Calculated properties

We ran r2SCAN on CoCu$_2$O$_4$Pb (space group P4/mmm, #123) and found that its density of states within about 0.2 eV of the Fermi level is 0.379 states/eV per atom, its spin polarisation near the Fermi level is -45.96 %, its elastic constant C11 is 180.4 GPa, its elastic constant C12 is 223.8 GPa, its elastic constant C13 is 37.24 GPa and its elastic constant C33 is 68.70 GPa.
When HgNi (space group Pm-3m) is calculated with HISS, the density of states within about 0.2 eV of the Fermi level is 0.344 states/eV per atom and the mean Fermi velocity is 10.09 10⁵ m/s.
When BPTa$_2$ (space group P6$_3$/mmc, #194) is calculated with PBEsol, the density of states within about 0.2 eV of the Fermi level is 0.222 states/eV per atom, the shear modulus (Hill average) is 158.5 GPa, the Young's modulus (Hill average) is 388.6 GPa, the elastic constant C11 is 381.0 GPa, the elastic constant C12 is 134.4 GPa and the elastic constant C13 is 166.9 GPa.
When Mn2GeSe4 (space group Cmmm) is calculated with optB86b-vdW (remark: not the ground state), the density of states within about 0.2 eV of the Fermi level is 0.402 states/eV per atom and the largest spin moment on one atom is 3.977 μB.
When N$_3$Nb$_2$Ti$_2$ (space group I4/mmm, #139) (lattice fixed to that of Ti$_2$Mo$_2$N$_3$) is calculated with PBEsol, the density of states within about 0.2 eV of the Fermi level is 0.442 states/eV per atom.
When LaYCd2 (space group Fm-3m) is calculated with r2SCAN, the density of states within about 0.2 eV of the Fermi level is 1.181 states/eV per atom, the mean Fermi velocity is 2.714 10⁵ m/s, the Drude plasma energy (mean over directions) is 3.321 eV and the resistivity times mean free path, ρλ (mean over directions) is 14.66 10⁻¹⁶ Ω m².
When AlBHfTi$_2$ (space group P4/mmm, #123) is calculated with HSE06, the density of states within about 0.2 eV of the Fermi level is 0.421 states/eV per atom, the shear modulus (Hill average) is 111.3 GPa, the Young's modulus (Hill average) is 264.1 GPa, the elastic constant C11 is 329.8 GPa, the elastic constant C12 is 51.12 GPa and the elastic constant C13 is 36.77 GPa.
When CN$_3$Ta$_2$W$_2$ (space group Pmm2, #25) is calculated with HSE06, the density of states within about 0.2 eV of the Fermi level is 0.276 states/eV per atom.
We ran LDA (VWN) on Cr$_3$Ge$_2$Sn (space group P6/mmm, #191) and found that its density of states within about 0.2 eV of the Fermi level is 0.930 states/eV per atom.
When Al$_2$OSc$_6$ (space group Fm$\bar{3}$m, #225) is calculated with rev-vdW-DF2, the density of states within about 0.2 eV of the Fermi level is 1.007 states/eV per atom.
We ran r2SCAN on Al$_2$Ga$_3$Sc (space group P$\bar{3}$m1, #164) and found that its density of states within about 0.2 eV of the Fermi level is 0.213 states/eV per atom, its Drude plasma energy (along c) is 3.213 eV and its resistivity times mean free path, ρλ (in the basal plane) is 21.30 10⁻¹⁶ Ω m².
When Hf$_2$Pb (space group I4/mmm, #139) is calculated with LDA+SOC, the density of states within about 0.2 eV of the Fermi level is 0.569 states/eV per atom and the mean Fermi velocity is 3.300 10⁵ m/s.
We ran SG4 on AgIn$_2$Ni$_3$ (space group P6/mmm, #191) and found that its density of states within about 0.2 eV of the Fermi level is 0.790 states/eV per atom.
We ran r2SCAN on Co$_2$Ge$_2$HfZn (space group P$\bar{3}$m1, #164) and found that its density of states within about 0.2 eV of the Fermi level is 0.692 states/eV per atom, its Drude plasma energy (mean over directions) is 3.724 eV, its Drude plasma energy (in the basal plane) is 3.683 eV, its Drude plasma energy (along c) is 3.805 eV, its resistivity times mean free path, ρλ (mean over directions) is 11.91 10⁻¹⁶ Ω m² and its resistivity times mean free path, ρλ (in the basal plane) is 12.23 10⁻¹⁶ Ω m².
We ran LDA+U on Eu$_4$PdPt (space group C2/m, #12) and found that its density of states within about 0.2 eV of the Fermi level is 0.371 states/eV per atom, its spin polarisation near the Fermi level is 18.14 % and its largest spin moment on one atom is 6.762 μB.
When Ni2Te (space group Cmcm) is calculated with HSEsol, the density of states within about 0.2 eV of the Fermi level is 0.561 states/eV per atom.
When SrPb2Bi (space group P4/mmm) (+1.6% biaxial strain in the (110) plane) is calculated with vdW-DF-C09 (remark: doubtful), the density of states within about 0.2 eV of the Fermi level is 0.565 states/eV per atom.
When hexagonal B$_2$Mg (ε_[11$\bar{2}$0] = +1.5%, uniaxial) is calculated with HSE06, the density of states within about 0.2 eV of the Fermi level is 0.189 states/eV per atom, the mean Fermi velocity is 9.426 10⁵ m/s, the energy relative to the unstrained cell is 2.181 meV/atom and the uniaxial stress, positive in tension is 6.475 GPa.
We ran PBEsol on CCaInY$_2$ (space group P4/mmm, #123) and found that its density of states within about 0.2 eV of the Fermi level is 0.956 states/eV per atom, its shear modulus (Hill average) is 46.47 GPa, its Young's modulus (Hill average) is 113.5 GPa, its elastic constant C11 is 134.9 GPa, its elastic constant C12 is 53.40 GPa and its elastic constant C13 is 30.40 GPa.
We ran r2SCAN on VTiSn2C4 (space group P3m1) (on the lattice of HfTiSn2C4) and found that its density of states within about 0.2 eV of the Fermi level is 0.380 states/eV per atom.
When FeNb$_5$ (space group P4/mmm, #123) (biaxial ε$_∥$ = +0.8%, (001) plane) is calculated with HSE06, the density of states within about 0.2 eV of the Fermi level is 0.848 states/eV per atom, the spin polarisation near the Fermi level is 3.27 %, the largest spin moment on one atom is 2.878 μB, the energy relative to the unstrained cell is 1.504 meV/atom and the mean in-plane stress, positive in tension is 1.755 GPa.
We ran r2SCAN on Ba$_2$CuGe$_2$Zn (space group P$\bar{6}$m2, #187) and found that its density of states within about 0.2 eV of the Fermi level is 0.475 states/eV per atom, its Drude plasma energy (mean over directions) is 3.137 eV, its Drude plasma energy (in the basal plane) is 3.830 eV, its resistivity times mean free path, ρλ (mean over directions) is 30.81 10⁻¹⁶ Ω m² and its resistivity times mean free path, ρλ (in the basal plane) is 20.89 10⁻¹⁶ Ω m².
We ran PBEsol on C$_3$SiTiV (space group P3m1, #156) and found that its density of states within about 0.2 eV of the Fermi level is 0.430 states/eV per atom, its shear modulus (Hill average) is 50.00 GPa, its Young's modulus (Hill average) is 138.4 GPa, its elastic constant C11 is 341.3 GPa, its elastic constant C12 is 138.6 GPa and its elastic constant C13 is 117.2 GPa.
When B$_2$CoMn$_3$ (space group Fmm2, #42) (lattice fixed to that of PdMn$_3$B$_2$) is calculated with r²SCAN+rVV10, the density of states within about 0.2 eV of the Fermi level is 0.474 states/eV per atom, the spin polarisation near the Fermi level is -31.12 % and the largest spin moment on one atom is 3.258 μB.